Calculated properties

Q: What does DFT-PBE give for Ca2LaFeO6 in R-3?
A: The CBM effective mass is 1.10 m_e.

Q: What does r²SCAN+D4 give for BiSbSe3 in R3m?
A: The CBM effective mass is 0.15 m_e.

Q: What does PBE+rVV10L give for ordered W0.5Mo0.5Te2 in P-6m2, hexagonal?
A: The CBM effective mass is 0.45 m_e.

Task: estimate the PBE+D3(BJ) result for CdZnAsI in P3m1, trigonal (remark: doubtful: the gap is so narrow that the bands may be inverted).
Answer: CBM effective mass 0.05 m_e

Q: What does DFT-PBEsol give for Rb2ScAgCl6 in P4/mmm, tetragonal (remark: doubtful)?
A: The CBM effective mass is 3.57 m_e.

Q: What does AM05 give for MgCdGa4O8 in F-43m (-2% uniaxial strain along [110])?
A: The CBM effective mass is 0.24 m_e.

Q: What does DFT-PBE give for AuScF4 in R-3m, rhombohedral?
A: The CBM effective mass is 0.69 m_e.

Task: estimate the DFT-r2SCAN result for CsMgI3 in P6_3/mmc, hexagonal (at the lattice parameters of CsMnI3) (remark: doubtful).
Answer: CBM effective mass 0.57 m_e

Q: What does DFT-PBEsol give for GaAlS3 in Cm?
A: The CBM effective mass is 0.58 m_e.

Q: What does GLLB-SC give for CdP2 in I4_122, tetragonal (applied [110]–[001] shear of +3%)?
A: The CBM effective mass is 0.31 m_e.

Q: What does LAK give for LaLuSc2O6 in P-3m1, trigonal (biaxial ε_∥ = +0.5%, (0001) plane)?
A: The CBM effective mass is 0.95 m_e.

Task: estimate the optB88-vdW result for CsGeFI2 in Pm, monoclinic (remark: doubtful).
Answer: CBM effective mass 0.22 m_e

Q: What does DFT-r2SCAN give for SrIn2Se4 in Cccm?
A: The CBM effective mass is 0.23 m_e.

Q: What does revPBE give for BaInBO3F2 in P-62c, hexagonal?
A: The CBM effective mass is 0.52 m_e.

Task: estimate the DFT-PBEsol result for a two-dimensional (2D) nanosheet of CoF2 (remark: doubtful: the gap is so narrow that the bands may be inverted).
Answer: CBM effective mass 4.09 m_e

Q: What does DFT-r2SCAN give for Hf2SnSiO8 in I-4m2 (-4.5% biaxial strain in the (110) plane)?
A: The CBM effective mass is 0.60 m_e.

Task: estimate the rev-vdW-DF2 result for SnGe3Se4 in Pm.
Answer: CBM effective mass 0.23 m_e

Q: What does WC give for B2NP in P3m1, trigonal?
A: The CBM effective mass is 0.41 m_e.

Task: estimate the DFT-r2SCAN result for a sheet of CdMnCl4.
Answer: CBM effective mass 0.83 m_e

Q: What does rev-vdW-DF2 give for WMoSSe3 in P3m1 (+3% shear strain between [1-100] and [11-20]) (remark: doubtful)?
A: The CBM effective mass is 0.55 m_e.

Q: What does r²SCAN+D3(BJ) give for Sn2HfS6 in P-3m1, trigonal (biaxial ε_∥ = -3%, (0001) plane)?
A: The CBM effective mass is 0.51 m_e.

Task: estimate the RPBE result for Ta2O5 in Cmmm, orthorhombic (biaxially strained by +4.5% in the (001) plane, cell otherwise fixed) (remark: doubtful).
Answer: CBM effective mass 0.43 m_e

Task: estimate the GLLB-SC result for ordered Ga0.5Al0.5N in P3m1, trigonal (biaxial ε_∥ = +1.6%, (0001) plane).
Answer: CBM effective mass 0.27 m_e

Task: estimate the DFT-PBE result for LaPb2NbO6 in Amm2.
Answer: CBM effective mass 0.59 m_e

Task: estimate the rev-vdW-DF2 result for Mg3H4O5 in P-3m1 (+2% uniaxial strain along [1-100], other dimensions held).
Answer: CBM effective mass 0.43 m_e

Q: What does DFT-PBEsol give for MgCdZnTe3 in P3m1, trigonal?
A: The CBM effective mass is 0.09 m_e.

Q: What does vdW-DF-C09 give for ordered Zr0.5Ti0.5O2 in Cmmm, orthorhombic (biaxial ε_∥ = +1%, (001) plane) (remark: doubtful)?
A: The CBM effective mass is 0.87 m_e.

Task: estimate the GLLB-SC result for ZrPtS4 in P2/m, monoclinic.
Answer: CBM effective mass 0.43 m_e

Task: estimate the DFT-PBE result for Li2PbTiO4 in I-4m2, tetragonal (at p = 2 GPa) (remark: doubtful).
Answer: CBM effective mass 0.82 m_e

Task: estimate the revPBE result for KTlAl2F8 in Cmmm, orthorhombic (biaxial ε_∥ = +1%, (001) plane).
Answer: CBM effective mass 0.78 m_e

Q: What does DFT-PBEsol give for ordered Ge0.75Si0.25O2 in P2/m, monoclinic?
A: The CBM effective mass is 0.29 m_e.

Q: What does PBE+D3 give for willemite-II Si3N4 in I-43d, cubic (remark: doubtful: the k-points may have missed a band edge, or a crossing of bands)?
A: The CBM effective mass is 0.83 m_e.
Measurements on Si3N4 (amorphous) find an electron mass of 0.5 m_e (film, approximate value).